Calculated properties

formula	symmetry	system	functional	mean nearest-neighbour distance [Å]	mean Ta-site bond distance (CN = 12) [Å]
orthorhombic TaTiSi₂	Cmmm, No. 65	on the lattice of HfTiSi2	LDA	2.627	2.819